Simulation summary

Within r²SCAN, M-dysprosium niobate (at 600 K) is found to have a cutoff frequency for 50% of the phonon heat transport of 72 cm-1 and a cutoff frequency for 90% of the phonon heat transport of 384 cm-1.

Within r²SCAN, Nd3GaO6 (Cmc2_1, orthorhombic) (at 600 K) is found to have a cutoff frequency for 50% of the phonon heat transport of 50 cm-1 and a cutoff frequency for 90% of the phonon heat transport of 144 cm-1.

Sc6MoO12 (R-3, rhombohedral) (at 300 K) was studied in r²SCAN, where its cutoff frequency for 50% of the phonon heat transport equals 70 cm-1 and its cutoff frequency for 90% of the phonon heat transport equals 230 cm-1.

Within r²SCAN, iridarsenite (iridium diarsenide) (at 600 K) is found to have a cutoff frequency for 50% of the phonon heat transport of 71 cm-1 and a cutoff frequency for 90% of the phonon heat transport of 141 cm-1.

Within r²SCAN, TaMoN (P4/nmm, tetragonal) (at 300 K) is found to have a cutoff frequency for 50% of the phonon heat transport of 119 cm-1 and a cutoff frequency for 90% of the phonon heat transport of 201 cm-1.

AlGeS (R-3m, rhombohedral) (at 300 K) was studied in r²SCAN+rVV10, where its cutoff frequency for 50% of the phonon heat transport equals 67 cm-1 and its cutoff frequency for 90% of the phonon heat transport equals 169 cm-1.

Within r²SCAN, BaSr2Y6O12 (P-6) (at 600 K) is found to have a cutoff frequency for 50% of the phonon heat transport of 73 cm-1 and a cutoff frequency for 90% of the phonon heat transport of 228 cm-1.

Within r²SCAN+rVV10, Ga2AlSb3 (I-4m2) (at 300 K) is found to have a cutoff frequency for 50% of the phonon heat transport of 35 cm-1 and a cutoff frequency for 90% of the phonon heat transport of 72 cm-1.

Within r²SCAN+U, CaNi2Fe(PO4)3 (Imma, orthorhombic) (at 600 K) is found to have a cutoff frequency for 50% of the phonon heat transport of 65 cm-1 and a cutoff frequency for 90% of the phonon heat transport of 395 cm-1.

Within r²SCAN, Sr2PtRuO6 (C2/m, monoclinic) (at 600 K) is found to have a cutoff frequency for 50% of the phonon heat transport of 53 cm-1 and a cutoff frequency for 90% of the phonon heat transport of 150 cm-1.

K2Hf2O5 (Pnna, orthorhombic) (at 300 K) was studied in r²SCAN, where its cutoff frequency for 50% of the phonon heat transport equals 44 cm-1 and its cutoff frequency for 90% of the phonon heat transport equals 337 cm-1.

perovskite YGaO3 (at 300 K) was studied in r²SCAN, where its cutoff frequency for 50% of the phonon heat transport equals 77 cm-1 and its cutoff frequency for 90% of the phonon heat transport equals 226 cm-1.

Ba2YInTe5 (Cmc2_1, orthorhombic) (at 300 K) was studied in r²SCAN+rVV10, where its cutoff frequency for 50% of the phonon heat transport equals 30 cm-1 and its cutoff frequency for 90% of the phonon heat transport equals 74 cm-1.

Ni5Ge3 (C2/c, monoclinic) (at 300 K) was studied in r²SCAN, where its cutoff frequency for 50% of the phonon heat transport equals 63 cm-1 and its cutoff frequency for 90% of the phonon heat transport equals 193 cm-1.

Ba2FeScO5 (P2_1/m, monoclinic) (at 600 K) was studied in r²SCAN+U, where its cutoff frequency for 50% of the phonon heat transport equals 53 cm-1 and its cutoff frequency for 90% of the phonon heat transport equals 312 cm-1.

BaAsF5 (P-1, triclinic) (at 300 K) was studied in r²SCAN, where its cutoff frequency for 50% of the phonon heat transport equals 42 cm-1 and its cutoff frequency for 90% of the phonon heat transport equals 238 cm-1.

Within r²SCAN, ZrRhAs (F-43m, cubic) (at 600 K) is found to have a cutoff frequency for 50% of the phonon heat transport of 101 cm-1 and a cutoff frequency for 90% of the phonon heat transport of 168 cm-1.

Within r²SCAN, DyPS4 (I4_1/acd, tetragonal) (at 300 K) is found to have a cutoff frequency for 50% of the phonon heat transport of 30 cm-1 and a cutoff frequency for 90% of the phonon heat transport of 60 cm-1.

Within r²SCAN+U, NiSi(BO3)2 (R-3, rhombohedral) (at 300 K) is found to have a cutoff frequency for 50% of the phonon heat transport of 128 cm-1 and a cutoff frequency for 90% of the phonon heat transport of 327 cm-1.

HoSI (Pmmn) (at 300 K) was studied in r²SCAN+rVV10, where its cutoff frequency for 50% of the phonon heat transport equals 53 cm-1 and its cutoff frequency for 90% of the phonon heat transport equals 227 cm-1.

Sr5CaSe6 (C2/m, monoclinic) (at 600 K) was studied in r²SCAN+rVV10, where its cutoff frequency for 50% of the phonon heat transport equals 60 cm-1 and its cutoff frequency for 90% of the phonon heat transport equals 107 cm-1.

Cu2(OH)3Cl (P21/m) (at 300 K) was studied in r²SCAN+rVV10, where its cutoff frequency for 50% of the phonon heat transport equals 60 cm-1 and its cutoff frequency for 90% of the phonon heat transport equals 193 cm-1.

Cs2Pd3S4 (Fmmm) (at 300 K) was studied in r²SCAN+rVV10, where its cutoff frequency for 50% of the phonon heat transport equals 59 cm-1 and its cutoff frequency for 90% of the phonon heat transport equals 139 cm-1.

Ba2GeSe2S2 (P2_1/m, monoclinic) (at 600 K) was studied in r²SCAN+rVV10, where its cutoff frequency for 50% of the phonon heat transport equals 31 cm-1 and its cutoff frequency for 90% of the phonon heat transport equals 80 cm-1.